rev-vdW-DF2 run on reaction Ru(Me-amd)2(CO)2* → Ru(CH3NC(CH3)NCH2)(Me-amd)(CO)2* + H* on Ru(0001) precovered with 12.6 Si per nm², 1.59 nm² cell, Me-amd: N,N'-dimethylacetamidinate (remark: this method missed its lab check on clean surfaces' barriers; the layer has a lower arrangement that the search missed; the surface itself rearranges; the search may have missed a lower arrangement of the layer) finished: energy of the transition state relative to the gas-phase reactant = -0.36 eV
B3LYP-D4/C-PCM run on first transition state in the aqueous oxidation of the Si-Si bond of Si(SiH3)(SnH3)(OH)-SiH3 (a cluster model of SiGeSn) by H2O2, 3 further explicit waters, etchant at 1 mol/L, multistep oxidation; at this point: Si-O forms and H transfer finished: Si-Si distance (bond to the leaving group) = 2.342 Å, magnitude of the imaginary frequency = 562 cm-1, Si-O distance (forming bond) = 2.005 Å, angle between the forming bond and the bond to the leaving group = 92 degrees
rev-vdW-DF2 run on SiFCH3* → SiCH3* + F* on Si-terminated HfSi(210) (b < c < a) (remark: this method missed its lab check) finished: activation barrier from the adsorbed reactant = 0.14 eV
HSE06 on r2SCAN geometries run on amorphous Ga-Zn oxide (Ga:Zn = 5:1), Ga atom (bonded to 4 O; 3.91 Å from the defect) at interstitial H (charge +1; as a hydroxyl; nearest metals Ga at 2.3 Å, Ga at 2.4 Å, Ga at 2.6 Å, Zn at 2.6 Å and Ga at 3.1 Å) (remark: such values missed their lab check; a learned potential made the glass) finished: quadrupole coupling C_Q of ⁷¹Ga = -18.9 MHz
GGA-PBEsol run on N/F anion-codoped Pca21 Hf0.5Zr0.5O2, N on 1.56% and F on 1.56% of the anion sublattice, cell relaxed to zero stress, single Hf16Zr16O62NF SQS, all units switched together through Pbcm, oxygen penetrating the cation planes (remark: not checked against measurements) finished: switching barrier = 148.0 meV per formula unit, energy of the reversed state relative to the start, with the dopants left in place = 2.4 meV per formula unit, spontaneous polarization (half the charge switched along c) = 66.3 μC/cm²
r2SCAN meta-GGA run on m-zirconium(IV) oxide, Se_O center, O sublattice position coordinated by 3 Zr atoms, mean separation 2.09 Å, total spin magnetization 0 μB (charge state +4), 1 μB (charge state +3), metastable state of the +4 defect (remark: it has rearranged away from the named sites; one charge is never the lowest (negative U); such values missed their lab check) finished: emission width at 0 K (electron capture at charge +4) = 0.50 eV
optB88-vdW//rev-vdW-DF2 run on bond scission in CH3OH* to give CH3* and OH* on Rh(111) with a pre-existing PF3 adlayer of density 3.0 nm⁻², simulation cell of 1.01 nm² in the surface plane (remark: the same calculation in rev-vdW-DF2 missed its lab check on clean surfaces' barriers) finished: activation barrier from the adsorbed reactant = 1.82 eV, reverse activation barrier from the separately adsorbed products = 1.76 eV, energy of the transition state relative to the gas-phase reactant = 0.96 eV, energy of the transition state less that on the clean surface, both relative to the gas = -0.17 eV
HISS run on a Ga vacancy with added 2 H near the interface of Al2SiO5 on GaN(0001), 3.5 Å into the GaN from interface 1, the Ga face, (0001), of GaN against Al2SiO5 (remark: one site in one model; a metastable level in HSE06; includes a wider rearrangement of the stack; an unsure charge correction; a broken-symmetry spin state; the same calculation in HSE06 missed its lab check) finished: transition level above valence band of GaN (+2/+1) = 1.85 eV
r2SCAN ΔSCF on r2SCAN+rVV10 geometries run on clean Ir(111), C atom (in C8H20N2Si; bonded to 3 H and C; one of 4 alike) of reacted SiH2(NEt2)2 (split into C8H20N2Si (on Ir) and 2 × H (on Ir)), surface concentration Γ = 0.63 nm⁻² (remark: its lab check passed, but had no case like this; other products may be lower; a charge-transfer final state, so the main line may lie higher) finished: core-level C 1s binding energy (from the Fermi level, calibrated to one measured line) = 284.80 eV
HSE06 on r2SCAN geometries run on GaAs in F-43m, P on As's site at the As core of the 90° Shockley partial, Burgers vector 1/6⟨112⟩, line along ⟨110⟩, glide plane (111), core structure: glide set, with the double-period reconstruction, one defect per 16.0 Å of line (remark: not checked against measurements) finished: most stable charge state (at the core, Fermi level at mid-gap) = 0.00 e, most stable charge state (in the bulk, Fermi level at mid-gap) = 0.00 e, transition level above the bulk valence band (0/-3, at the core) = 0.96 eV
PBE0-D3(BJ)/SMD//B3LYP-D4 run on aqueous oxidation of the Si-H bond in Si(OH)3-H by H2O2 with NH3, multi-step oxidation pathway, 3 extra explicit waters, 1 mol L⁻¹ pre-associated etchant (remark: this method missed its lab check) finished: Gibbs energy barrier at 25 °C (largest rise from the reactants or any minimum reached first) = 68.0 kJ/mol, log10 of the Eyring rate per bond in s⁻¹ (25 °C, 1 mol/L of preassociated etchant) = 0.9
r2SCAN with HSE06 band edges run on zinc-blende ZnS in F-43m, interstitial Ru (remark: a lower state may be missing; such peaks were too low in GaN) finished: emission peak if radiative (electron capture at charge +2) = 1.52 eV